DFT results

HSE06 hybrid DFT predicts that Bi_Te in InZnAsTe (R3m) (1-in-7 replacement) has a calculated widest DOS gap near the Fermi level EF of 0.622 eV and a calculated gap between the highest occupied and lowest unoccupied levels of 0.000 eV.